Calculations on the (001) surface of SrPb2F6 (Immm) (12.4 Å film) with DFT (PBEsol) yield a surface energy of 0.30 J/m2.
Calculations on the (110) surface plane of tetragonal Sc3Ir2Cu (P4/mmm, no. 123) (4.4 Å film) with DFT (PBEsol) yield a surface energy of 1.56 J/m2.
Calculations on the (10-10) surface plane of hexagonal HfIrIn (P-62m, no. 189) (8.8 Å film) with r2SCAN+SOC yield a calculated band gap of 0.00 eV.
With PBEsol+D3(BJ), we obtain for Tl_Cd in tetragonal BeCd4Te5 (I-4, no. 82) (1 in 12) (remark: doubtful: the moment doesn't fit the electron count, so bands are partly filled on this k-mesh) a total magnetization of the cell of 0.682 Bohr magnetons and a maximum atom-resolved spin moment of 0.084 Bohr magnetons.